Q: What does r²SCAN+rVV10 give for a gain peak (mostly the O-H stretch of hydrogen-bonded OH bonded to Si) in the infrared difference spectrum (after less before, reacting groups only, field normal to the surface, 20 cm-1 line width) of the step O-SiMe3* + InMe3 → O-InMe2* + SiMe4 (earlier: SiMe3(NMe2) binds at O-H and loses NMe2 as HNMe2) on α-cristobalite SiO₂(101) with a single-silanol density of 4.9 nm⁻² (1.6 nm² supercell) (remark: not checked against measurements; the product may have lower forms)?
A: The increase in infrared intensity per cell (equivalent single line of the same height) is 5.9 km/mol.

Task: estimate the r²SCAN+rVV10 result for a gain peak (mostly the Si-H stretch of SiH bonded to three Si) in the infrared difference spectrum (after less before, reacting groups only, field normal to the surface, 20 cm-1 line width) of the step H2O(g) → OH* + H* (at the two atoms of one dimer (bare Si and bare Si)) on adsorbate-free Si(001)-(2x1) (2.4 nm² supercell) (remark: not checked against measurements; the product may have lower forms).
Answer: increase in infrared intensity per cell (equivalent single line of the same height) 16 km/mol

Q: What does r²SCAN+rVV10 give for a gain peak (mostly the rock of CH3 bonded to N) in the infrared difference spectrum (after less before, reacting groups only, field normal to the surface, 20 cm-1 line width) of the step O-H* + Hf(NMe2)4 → O-Hf(NMe2)3* + HNMe2 on OH/NH-terminated β-Si₃N₄(0001) (6.0 OH nm⁻², 6.0 NH nm⁻²) (1.5 nm² supercell) (remark: not checked against measurements; the product may have lower forms)?
A: The increase in infrared intensity per cell (equivalent single line of the same height) is 12 km/mol.

Q: What does r²SCAN+rVV10 give for a gain peak (mostly the symmetric C-H stretch of CH3 bonded to Al) in the infrared difference spectrum (after less before, reacting groups only, field normal to the surface, 20 cm-1 line width) of the step AlMe3 → AlMe2* + Me* on p(2×2)-O on Ru(0001) at a quarter monolayer in hcp hollows (1.0 nm² supercell) (remark: not checked against measurements; the product may have lower forms)?
A: The increase in infrared intensity per cell (equivalent single line of the same height) is 6.9 km/mol.